With r²SCAN+rVV10, we obtain for a C atom (bonded to O and 2 C, and to O of the surface) of intact adsorbed hexafluoroacetylacetone (enol) on bare, unpassivated (001) surface of the monoclinic polymorph of HfO$_2$ (at a coverage of 0.95/nm²) (remark: the surface is metastable, as it has a lower form; at best metastable, as a reacted form is lower; a bond of the surface opens) a carbon–oxygen bond length of 1.47 Å, a minimum bond distance r$_{min}$(C–C) of 1.50 Å, a largest bond length d(C–C) of 1.54 Å, a C–O(surf) bond length of 1.35 Å and a height along the surface normal, measured from the adsorbate-free slab's topmost heavy atom of 1.2 Å.
With r²SCAN+rVV10, we obtain for a C atom (in C11H10Co2O5; bonded to O and Co; one of 5 alike) of the adsorbed product of the step CCTBA → CO* + C11H10Co2O5* (CCTBA dissociates at its Co-C bond) on clean α-Al$_2$O$_3$(0001) slab (at a coverage of 0.73/nm²) (remark: the product may have lower forms) a carbon–oxygen bond length of 1.15 Å, a carbon–cobalt bond length of 1.76 Å and a height along the surface normal, measured from the adsorbate-free slab's topmost heavy atom of 2.8 Å.
Calculations on C on O's site next to Sr on Zr's site in monoclinic ZrO2 (space group P21/c) (charge -2, at a 4-fold site of O, C1 symmetry) with PBEsol at r²SCAN's lattice (remark: the structure may be metastable in r2SCAN) yield a length of the defect's C-O bond of 1.523 Å.
With r²SCAN+rVV10, we obtain for a C atom (in C3H6O2; bonded to 2 O and C, and to C of the surface) of reacted EtCOOH (turned into C4H9O2 (with CH3 from the slab, on Si)) on a-SiO$_2$ with 2.1 OSiMe3/nm² and 2.1 OH/nm² (at a coverage of 0.69/nm²) (remark: one small patch, and a learned potential made the glass; the surface is metastable, as it has a lower form; other products may be lower) a carbon–oxygen bond length of 1.42 Å, a C-C bond distance of 1.53 Å, a C–C bond length to the surface of 1.52 Å and a height along the surface normal, measured from the adsorbate-free slab's topmost heavy atom of -0.1 Å.